We ran r2SCAN meta-GGA on Mn₃Ga₂Al (Cmmm, No. 65) and found that its density of states within about 0.4 eV of the Fermi energy is 0.475 states/eV per atom, its spin polarisation of the electronic states near the Fermi level is -29.08 % and its maximum site-projected spin moment is 3.019 μB.